AgSn<sub>2</sub>Sb (R-3m, no. 166) was studied in hybrid DFT (HSE06) (remark: doubtful: it includes the strain energy of another functional's geometry), where its ΔE<sub>f</sub> equals 0.14 eV/atom.
Within MACE-MPA-0 (machine-learned potential), Ta2W3IrAl2 (P4mm) is found to have a ΔE<sub>f</sub> of -0.16 eV/atom.
ZnRh2B2 (I4/mmm, no. 139) was studied in DFT (r2SCAN), where its ΔE<sub>f</sub> equals -0.36 eV/atom.
Within vdW-DF3-opt2, In<sub>2</sub>ZrN<sub>2</sub> (R-3m, no. 166) is found to have a ΔE<sub>f</sub> of -0.70 eV/atom.
HfZrMoN2 (R3m) was studied in PET-OMAD-S (machine-learned potential), where its ΔE<sub>f</sub> equals -1.30 eV/atom.
Within hybrid DFT (HSE06), Ca2PtO4 (Cmmm) is found to have a ΔE<sub>f</sub> of -2.09 eV/atom.
W<sub>3</sub>S<sub>5</sub>Se (P3m1, no. 156) was studied in r2SCAN+D3(BJ)-ATM, where its ΔE<sub>f</sub> equals -0.93 eV/atom.
Within RPA@r2SCAN, Pd<sub>2</sub>B (C2/m, no. 12) is found to have a ΔE<sub>f</sub> of -0.16 eV/atom.
Within hybrid DFT (HSE06), BaSrZnAs2 (Cmc21) is found to have a ΔE<sub>f</sub> of -1.12 eV/atom.
RbKMg<sub>2</sub>Sb<sub>2</sub> (P4mm, no. 99) was studied in DFT (LDA) (remark: doubtful: it includes the strain energy of another functional's geometry), where its ΔE<sub>f</sub> equals -0.62 eV/atom.
SrCuNiP<sub>2</sub> (I-4m2, no. 119) was studied in hybrid DFT (HSE06), where its ΔE<sub>f</sub> equals -0.71 eV/atom.
Hf3ZrC2S2 (P3m1) was studied in WC (remark: doubtful: it includes the strain energy of another functional's geometry), where its ΔE<sub>f</sub> equals -1.46 eV/atom.
Within GAM, Cu<sub>2</sub>HgSiSeS<sub>3</sub> (Cm, no. 8) is found to have a ΔE<sub>f</sub> of -0.25 eV/atom.
Within r2SCAN+rVV10, Ca2Ir3As (R-3m) is found to have a ΔE<sub>f</sub> of -0.58 eV/atom.
NbTaW (Imma, no. 74) was studied in WC (remark: doubtful: it includes the strain energy of another functional's geometry), where its ΔE<sub>f</sub> equals 0.09 eV/atom.
BaTiS<sub>3</sub> (P4mm, no. 99) was studied in MACE-MPA-0 (machine-learned potential), where its ΔE<sub>f</sub> equals -1.62 eV/atom.